| Formula | Case | Method | Remark | Average O 1s XPS binding-energy shift (initial-state approximation, referenced to the same atoms without the defect) [eV] |
|---|---|---|---|---|
| amorphous mixed oxide of indium, gallium and zinc in the atomic proportions 1:4:1 | 11 non-hydroxyl O atoms (those within 4 Å of the defect) at interstitial H (charge -1; as a hydroxyl; nearest metals Ga at 2.4 Å, In at 2.4 Å, Ga at 2.5 Å, Zn at 2.6 Å and Ga at 2.7 Å) | DFT-r2SCAN | not checked against measurements; a learned potential made the glass; metals trap two of the electrons, and in HSE06 such forms are almost never as stable as charge +1; without the cell's charged background, about 0.2 eV higher per unit of positive charge | -0.25 |